Computed values

α-cristobalite SiO$_2$(101) with 4.9 Q3 silanols (single Si-OH) per nm², reaction O-Ni(iPr-amd)* + H2O + H2O → O-Ni(OH)* + HiPr-amd + H2O (co-reactant's ligand exchange; following O-H* + Ni(iPr-amd)2 → O-Ni(iPr-amd)* + HiPr-amd; the grafted Ni is bonded to one O and one OH of the surface; iPr-amd = N,N'-diisopropylacetamidinato), 1.63 nm² cell
functional: transition-state theory on ωB97M-V//r2SCAN+rVV10
remark: r2SCAN+rVV10 missed its lab check on barriers; a higher saddle may lie on the way; a spin crossing wasn't calculated; the products lie above the transition state; the reference surface isn't in its lowest form; the reference surface relaxed to a lower form
log10 k (s⁻¹) for barrier crossing from the adsorbed state, 100 °C: 6.2
log10 k (s⁻¹) for barrier crossing from the adsorbed state, 200 °C: 7.7
log10 k (s⁻¹) for barrier crossing from the adsorbed state, 300 °C: 8.7
log10 k (s⁻¹) for barrier crossing from the adsorbed state, 400 °C: 9.4